Simulation summary

According to r2SCAN meta-GGA, hexagonal In1 Ir1 Nb1 in P-62m has an ab-plane electron-phonon resistivity at 300 K of 77.41 μΩ cm, a phonon-induced electrical resistivity in the c direction at 300 K of 50.33 μΩ cm, a λ of 0.553 and an electronic mean free path ℓ at 300 K of 5.165 nm.

According to r2SCAN meta-GGA, LaCu2AsP in I4mm has an ab-plane electron-phonon resistivity at 300 K of 43.77 μΩ cm, a phonon-induced electrical resistivity in the c direction at 300 K of 23.71 μΩ cm, a λ of 0.495 and an electronic mean free path ℓ at 300 K of 5.512 nm.

At the r2SCAN meta-GGA level, hexagonal Pd1 Zn3 in P63/mmc shows an ab-plane electron-phonon resistivity at 300 K of 8.569 μΩ cm, a phonon-induced electrical resistivity in the c direction at 300 K of 6.083 μΩ cm, a λ of 0.422 and an electronic mean free path ℓ at 300 K of 12.14 nm.

According to DFT (PBEsol), rhombohedral Cu1 Sn2 in R-3m (at the lattice parameters of AuSn2) has an ab-plane electron-phonon resistivity at 300 K of 13.71 μΩ cm, a phonon-induced electrical resistivity in the c direction at 300 K of 18.30 μΩ cm, a λ of 0.844 and an electronic mean free path ℓ at 300 K of 6.127 nm.

According to r2SCAN meta-GGA, tetragonal Au2 Rh1 Zn4 in I4/mmm has an ab-plane electron-phonon resistivity at 300 K of 32.99 μΩ cm, a phonon-induced electrical resistivity in the c direction at 300 K of 10.37 μΩ cm, a λ of 0.466 and an electronic mean free path ℓ at 300 K of 10.49 nm.

According to r2SCAN meta-GGA, tetragonal In1 Nb3 in P4/mmm has an ab-plane electron-phonon resistivity at 300 K of 24.90 μΩ cm, a phonon-induced electrical resistivity in the c direction at 300 K of 45.88 μΩ cm, a λ of 0.375 and an electronic mean free path ℓ at 300 K of 5.785 nm.

According to r2SCAN meta-GGA, rhombohedral ordered ZrAs0.5P0.5 in R3m (remark: doubtful) has an ab-plane electron-phonon resistivity at 300 K of 35.37 μΩ cm, a phonon-induced electrical resistivity in the c direction at 300 K of 102.3 μΩ cm, a λ of 0.090 and an electronic mean free path ℓ at 300 K of 16.12 nm.

At the r2SCAN meta-GGA level, BaSr2Ga in P4mm shows an ab-plane electron-phonon resistivity at 300 K of 46.18 μΩ cm, a phonon-induced electrical resistivity in the c direction at 300 K of 57.86 μΩ cm, a λ of 0.278 and an electronic mean free path ℓ at 300 K of 7.734 nm.